Calculated properties

amorphous InGaZnO4 of low density (4.75 g/cm³), O atom (neighbours Ga at 1.91 Å (which has 3 O), Zn at 2.12 Å (4 O), In at 2.21 Å (4 O), In at 2.27 Å (5 O); 2.45 Å from the defect) at an O vacancy (charge +1; the missing O was bonded to 2 In and 1 Ga; nearest metals Ga at 1.7 Å, In at 2.0 Å, In at 2.3 Å, Ga at 3.3 Å and Zn at 3.8 Å) by LAK on r2SCAN geometries (remark: a learned potential made the glass; this form is never the stable one in HSE06) -> site-projected s spin magnetisation (PAW sphere) 0.009 electrons, spin-up minus spin-down p occupancy of the atom's PAW sphere 0.065 electrons